Calculations on substitutional Sb at a Si dangling-bond site back-bonded to three N atoms near the SiO₂/Si₃N₄ interface (in the amorphous Si₃N₄, 6.8 Å away from interface 1) with TASK (remark: one site in one model; the defect moves or rebonds away from this site; the same calculation in HSE06 missed its lab check) yield a transition level above valence band of amorphous Si3N4 (0/-2) of 2.37 eV.